At1 Br4 Tl1 (C2/c) by r2SCAN+rVV10 → formation energy -0.38 eV per atom
H4 Mn1 Rh3 (Pm-3m) by DFT (r2SCAN) → formation energy -0.14 eV per atom
Ag3 Cl12 K1 Li4 (Im-3) by DFT (r2SCAN) → formation energy -1.29 eV per atom
Co3 H2 Y1 (R-3m) by DFT (r2SCAN) → formation energy -0.20 eV per atom
C$_{18}$H$_9$BO$_3$ (C2/c) by r2SCAN+rVV10 → formation energy -0.10 eV per atom
Na2HfGeSe4 (P2/m) by DFT (r2SCAN) → formation energy -1.17 eV per atom
K2 Li1 O4 V1 (Cmc2$_1$) by DFT (r2SCAN) → formation energy -2.44 eV per atom
C$_{12}$H$_{42}$Cl$_{14}$N$_6$Pb (P-1) by r2SCAN+rVV10 → formation energy -0.47 eV per atom